Crystal	Symmetry	experimental value	Functional	Result
B4CdNi4	Pmmn, no. 59	-	r²SCAN	mass density 7.80 g cm⁻³; E_hull (compound itself excluded from the hull) 41 meV/atom; crystal binding energy relative to isolated atoms 5.12 eV/atom; DOS at E_F 0.28 per eV per atom
LaAu3O6	R-3m	-	r²SCAN+rVV10	mass density 8.62 g cm⁻³; E_hull (compound itself excluded from the hull) 124 meV/atom; crystal binding energy relative to isolated atoms 4.30 eV/atom
CuS4TlW	I-4, no. 82	-	r²SCAN+rVV10	mass density 5.78 g cm⁻³; E_hull (compound itself excluded from the hull) 18 meV/atom; crystal binding energy relative to isolated atoms 4.44 eV/atom
SbTeY2	P4/mmm, no. 123	-	r²SCAN	mass density 6.00 g cm⁻³; E_hull (compound itself excluded from the hull) 7 meV/atom; crystal binding energy relative to isolated atoms 4.77 eV/atom; DOS at E_F 0.36 per eV per atom
MgAl3C3	P63/mmc	-	r²SCAN	mass density 2.92 g cm⁻³; E_hull (compound itself excluded from the hull) 135 meV/atom; crystal binding energy relative to isolated atoms 5.10 eV/atom; DOS at E_F 0.28 per eV per atom
CaAl4O7	C2/c	density 2.91 g/cm³ (293 K)	r²SCAN+rVV10	mass density 2.92 g cm⁻³; E_hull (compound itself excluded from the hull) 29 meV/atom; crystal binding energy relative to isolated atoms 6.44 eV/atom
C3Ho2Mo2	C2/m, no. 12	-	r²SCAN	mass density 9.05 g cm⁻³; E_hull (compound itself excluded from the hull) -59 meV/atom; DOS at E_F 0.21 per eV per atom
CsI2In	R-3m, no. 166	-	r²SCAN+rVV10	mass density 4.30 g cm⁻³; E_hull (compound itself excluded from the hull) 73 meV/atom; crystal binding energy relative to isolated atoms 2.67 eV/atom
GeNdNi	Pnma, no. 62	-	r²SCAN	mass density 8.01 g cm⁻³; E_hull (compound itself excluded from the hull) 40 meV/atom; DOS at E_F 0.84 per eV per atom
CuLaPb	F-43m, no. 216	-	r²SCAN	mass density 8.64 g cm⁻³; crystal binding energy relative to isolated atoms 4.11 eV/atom; DOS at E_F 0.076 per eV per atom
SbPO4 (antimony phosphate)	P2_1/m, no. 11	density 4.45 g/cm³ (X-ray density)	r²SCAN	mass density 4.29 g cm⁻³; crystal binding energy relative to isolated atoms 4.91 eV/atom
rock-salt barium oxide	Fm-3m, no. 225	density 5.992 g/cm³ (cubic, single crystal, 298 K), cohesive energy 5.12 eV per atom (atomization enthalpy at 298 K, from measured heats, thermochemical cycle)	r²SCAN	mass density 5.98 g cm⁻³; E_hull (compound itself excluded from the hull) -511 meV/atom; crystal binding energy relative to isolated atoms 5.20 eV/atom
HLaPt	P-6m2, no. 187	-	r²SCAN+rVV10	mass density 9.88 g cm⁻³; crystal binding energy relative to isolated atoms 4.95 eV/atom
NaSe5Zr4	R3m, no. 160	-	r²SCAN	mass density 6.22 g cm⁻³; crystal binding energy relative to isolated atoms 5.18 eV/atom; DOS at E_F 0.403 per eV per atom
beta-SrCN2	R-3m	-	r²SCAN	mass density 3.08 g cm⁻³; E_hull (compound itself excluded from the hull) -415 meV/atom; crystal binding energy relative to isolated atoms 5.73 eV/atom
S3Sn2Tl2	C2/c, no. 15	S3Sn2Tl2 (monoclinic): density 6.55 g/cm³ (X-ray)	r²SCAN+rVV10	mass density 6.44 g cm⁻³; E_hull (compound itself excluded from the hull) -9 meV/atom; crystal binding energy relative to isolated atoms 3.47 eV/atom
NaO2Sc	Fd-3m, no. 227	-	r²SCAN	mass density 3.61 g cm⁻³; E_hull (compound itself excluded from the hull) 14 meV/atom; crystal binding energy relative to isolated atoms 5.80 eV/atom
LaPd2P2	I4/mmm	-	r²SCAN	mass density 7.79 g cm⁻³; E_hull (compound itself excluded from the hull) 17 meV/atom; crystal binding energy relative to isolated atoms 4.87 eV/atom; DOS at E_F 0.29 per eV per atom
LiYF4 (yttrium lithium fluoride)	I4_1/a, no. 88	density 3.99 g/cm³ (tetragonal, single crystal, undoped)	r²SCAN	mass density 4.00 g cm⁻³; E_hull (compound itself excluded from the hull) -10 meV/atom; crystal binding energy relative to isolated atoms 5.58 eV/atom
BiCaPd6	I4/mmm, no. 139	-	r²SCAN	mass density 10.73 g cm⁻³; E_hull (compound itself excluded from the hull) 37 meV/atom; crystal binding energy relative to isolated atoms 4.00 eV/atom; DOS at E_F 0.52 per eV per atom
Na4PbO4 (sodium orthoplumbate)	P-1, no. 2	-	r²SCAN	mass density 4.34 g cm⁻³; E_hull (compound itself excluded from the hull) 22 meV/atom; crystal binding energy relative to isolated atoms 3.49 eV/atom
ilmenite magnesium metastannate	-	-	r²SCAN	mass density 5.62 g cm⁻³; E_hull (compound itself excluded from the hull) 9 meV/atom; crystal binding energy relative to isolated atoms 5.01 eV/atom
MgNi2Sb2Tb	P-4m2, no. 115	-	r²SCAN	mass density 7.51 g cm⁻³; E_hull (compound itself excluded from the hull) 59 meV/atom; DOS at E_F 0.45 per eV per atom
B2CdO6Pb2	P-3, no. 147	-	vdW-DF3-opt2	mass density 6.12 g cm⁻³; E_hull (compound itself excluded from the hull) 36 meV/atom
B2Rh2Sr	Fddd, no. 70	-	r²SCAN	mass density 6.93 g cm⁻³; E_hull (compound itself excluded from the hull) -40 meV/atom; crystal binding energy relative to isolated atoms 5.64 eV/atom; DOS at E_F 0.18 per eV per atom
AsCoGe	Pmn2_1, no. 31	-	r²SCAN	mass density 7.60 g cm⁻³; E_hull (compound itself excluded from the hull) 70 meV/atom; crystal binding energy relative to isolated atoms 3.93 eV/atom; DOS at E_F 0.30 per eV per atom
Rh14Cu6Sn9	C2/m	-	r²SCAN	mass density 10.75 g cm⁻³; E_hull (compound itself excluded from the hull) 27 meV/atom; crystal binding energy relative to isolated atoms 4.78 eV/atom; DOS at E_F 0.45 per eV per atom
Be12Hf5Y2	R-3m, no. 166	-	r²SCAN	mass density 6.94 g cm⁻³; crystal binding energy relative to isolated atoms 4.66 eV/atom
Ruddlesden-Popper Cd2Cl7Rb3	-	-	r²SCAN+rVV10	mass density 3.44 g cm⁻³; E_hull (compound itself excluded from the hull) 14 meV/atom; crystal binding energy relative to isolated atoms 3.09 eV/atom
CsCl-type RuTi	-	-	r²SCAN+rVV10	mass density 8.65 g cm⁻³; E_hull (compound itself excluded from the hull) -287 meV/atom; crystal binding energy relative to isolated atoms 6.64 eV/atom; DOS at E_F 0.22 per eV per atom
Ac2SbTe	I4_1/amd, no. 141	-	GGA-PBEsol	mass density 7.94 g cm⁻³; DOS at E_F 0.42 per eV per atom
α-Al4C4Si	-	density 3.03 g/cm³ (hexagonal)	r²SCAN	mass density 3.04 g cm⁻³; E_hull (compound itself excluded from the hull) 149 meV/atom; crystal binding energy relative to isolated atoms 5.59 eV/atom